With vdW-DF2, we obtain for intermetallic Mn4FeNi3 (Pmmm) (+2% uniaxial strain parallel to [010]) a mean density of states in a window of roughly ±0.2 eV centred on E_F of 1.111 states/eV per atom, a spin polarisation of the electronic states near the Fermi level of -7.95 % and a highest spin moment of any atom of 3.321 μ_B.